Formula; Case; Method; Remark; Work-function modification Δϕ due to the coating [eV]
bare Ru(0001); ordered monolayer of the alkyne C14H26 (R-C≡CH → RCC* + ½ H2, R = dodecyl), 5.29 molecules per nm², 1 per cell; BEEF-vdW on rev-vdW-DF2 geometries; "this kind of calculation missed its lab check; such changes were mostly too negative"; -1.35